Calculated properties

| formula | symmetry | case | method | remark | E_surf [J/m^2] |
|---|---|---|---|---|---|
| Zr6Ta2WTc7C8(001) surface | Pmm2, No. 25 | - | r2SCAN | - | 1.69 |
| NiAs-type MgTe(11-20) surface | P63/mmc, No. 194 | - | r2SCAN+rVV10 | - | 0.58 |
| Ba3Sr6La6Al6Re4O35(20-1) surface | C2/m, No. 12 | - | r2SCAN | may be polar | 1.68 |
| Ni9Ge(121) surface | P4/m, No. 83 | - | PBEsol | - | 2.10 |
| Sc3Ti5Ni8(211) surface | Pm-3m, No. 221 | no spin | r2SCAN | perhaps lowered by a distortion | 1.78 |
| ZrNb3Fe8(112) surface | I-42d, No. 122 | - | r2SCAN | - | 2.59 |
| YCuS2(01-11) surface | P3m1, No. 156 | - | r2SCAN | may be polar | 0.56 |
| SrLa3Y3HfO12(001) surface | P1, No. 1 | - | r2SCAN | - | 1.17 |
| MnGaN2(101) surface | I-42d, No. 122 | - | r2SCAN | - | 1.84 |
| α-GeTe(12-32) surface | R3m, No. 160 | - | r2SCAN+rVV10 | - | 0.46 |
| MnCoB(013) surface | Pnma, No. 62 | - | r2SCAN | - | 2.68 |
| FrRaHgSb(331) surface | F-43m, No. 216 | - | r2SCAN | perhaps lowered by a distortion | 0.27 |
| MnFeB(20-21) surface | P63mc, No. 186 | no spin | PBEsol | - | 3.43 |
| Ti3MoFe8(02-21) surface | R3m, No. 160 | - | r2SCAN | - | 2.71 |
| LiLa4AlTiO10(010) surface | Cmc21, No. 36 | - | r2SCAN | - | 0.89 |
| beta-LiGaO2(110) surface | - | - | r2SCAN | may be polar | 1.57 |